| Formula | Space group | System | Functional | Average nearest-neighbor distance around Ba (CN = 14) [Å] | Average nearest-neighbor distance around Sr (CN = 14) [Å] |
|---|---|---|---|---|---|
| monoclinic BaSrSe4Te2 | P21 | 2:2 superlattice | HSE06 | 3.639 | 3.586 |